DFT results

r2SCAN meta-GGA predicts that Ca3Ag2Sn (P4/mmm) has a mean Bader charge (Ca) of 1.34 e, a mean Bader charge (Ag) of -1.30 e and a mean Bader charge (Sn) of -1.40 e. r2SCAN meta-GGA predicts that Cu2Zn7Ga2 (C2/m) has a volume of 14.3 Å³/atom. r²SCAN+U gives CsAg2CeBr6 (R3) a site moments (Ce) of 1.01 μB. r²SCAN+rVV10 gives Ba2Pd4Bi3As (P-4m2) a permittivity at 633 nm (ε1) of -4.6 and a permittivity at 633 nm (ε2) of 8.1. r2SCAN meta-GGA gives Sc6Ru5Cu (Immm) an elastic constant (C11) of 217 GPa, an elastic constant (C12) of 88.3 GPa, an elastic constant (C13) of 117 GPa, an elastic constant (C22) of 239 GPa, an elastic constant (C23) of 90.7 GPa and an elastic constant (C33) of 219 GPa. r2SCAN meta-GGA gives Ba3In2Ga3 (P6_3/mmc) an electrons per atom (filled shells, Ba 5p) of 5.9, a band centre from the Fermi level (filled shells, Ba 5p) of -14.44 eV, an electrons per atom (filled shells, In 5s) of 1.3, a band centre from the Fermi level (filled shells, In 5s) of -5.26 eV, an electrons per atom (filled shells, In 5p) of 2.6 and a band centre from the Fermi level (filled shells, In 5p) of -2.17 eV. r²SCAN+rVV10 shifted to the HSE06 gap gives C9H9ClN2O2 (P-1) a refractive index at 589 nm (at 16° from a) of 1.57, a refractive index at 589 nm (at 4° from b) of 1.97 and a refractive index at 589 nm (at 24° from c) of 2.37. r2SCAN meta-GGA predicts that Tb3Au3Ga8 (Immm) has a states at the Fermi level of 0.23 per eV per atom.